| Formula | System | Theory | Remark | Core-level C 1s binding energy (from the vacuum level of the adsorbate-free surface, calibrated to one measured line) [eV] |
|---|---|---|---|---|
| amorphous SiO2 with 4.1 OH per nm² | C atom (in a molecule with no bond to the surface; bonded to 2 H, C and Si) of intact adsorbed (3-aminopropyl)triethoxysilane, coverage 0.69 per nm² | HSE06 ΔSCF on r²SCAN+rVV10 geometries | its lab check passed, but had no case like this; one small patch, and a learned potential made the glass; the surface is metastable, as it has a lower form | 290.12 |